Pd6PtCu5 (P2/m) / DFT (r2SCAN) / calculated Eg: 0.00 eV